Computed values

non-crystalline InGaZnO4 carrying 6.9 OH per nm² of surface, surface Ga atom (bonded to 4 O, and to Cl of the adsorbate; 2.0 Å below the adsorbate-free surface's top heavy atom) beside reacted SiCl4 (split into Cl3Si (on O) and Cl (on Ga)), coverage 0.86 per nm² | PBEsol ΔSCF on r²SCAN+rVV10 geometries (remark: its lab check passed, but had no case like this; one small patch, and a learned potential made the glass; the surface is metastable, as it has a lower form; other products may be lower) | Ga 2p3/2 chemical shift referenced to the substrate's own Ga 2p3/2 line: 0.27 eV
wurtzite-structure Al0.75Sc0.25N with 8.33% of its cation sites occupied by Ga, stress-free, one quasi-random Al32Sc12Ga4N48 cell, single domain | HSE06 (remark: not checked against measurements) | piezoelectric constant e33: 2.13 C/m² | piezoelectric constant e31: -0.68 C/m² | piezoelectric constant e15: -0.27 C/m² | piezoelectric stress constant e31,f of a clamped thin film: -1.76 C/m²
oxidation of the Ge–Sn linkage in the GeSn model compound Ge(OH)3–SnH3 with AcOOH in H2O, 3 further explicit waters, etchant at 1 mol/L, multistep oxidation | PBE0-D3(BJ)/SMD//B3LYP-D4 (remark: this method missed its lab check) | G_rel of the reactant complex (RC) at 25 °C, with the infinitely separated reactants set to zero: 17.2 kJ mol⁻¹ | Gibbs energy of the first transition state relative to the separated reactants (Sn-O forms and Ge-Sn breaks, 25 °C): 93.5 kJ/mol | Gibbs energy of the reaction intermediate referenced to the infinitely separated reactants (after bond scission, with no group in its place, 25 °C): 76.6 kJ mol⁻¹ | Gibbs energy of the second transition state relative to the separated reactants (Ge-O forms, O-O breaks and H transfer, 25 °C): 97.6 kJ/mol | relative Gibbs energy of the post-reaction complex (25 °C, separated reactants as zero): -337.7 kJ mol⁻¹
N dangling bond (backed by two Si) with S in place of the N near the interface of Si4O5N2 on Si(001), 4.5 Å into the amorphous Si4O5N2 from interface 2 | HSE06 (remark: one site in one model; shallow levels aren't counted) | most stable charge state over the full Si bandgap: 0.00 e